First-principles data

CdCl2 [R-3m] by DFT-r2SCAN → cohesive energy (Ec) 2.58 eV/atom [measured: cohesive energy = 178.2 kcal/mol (CdCl2 type)]
gamma-copper(I) bromide [F-43m, #216] by DFT-r2SCAN → cohesive energy (Ec) 2.94 eV/atom [measured: cohesive energy = 2.9 eV per atom]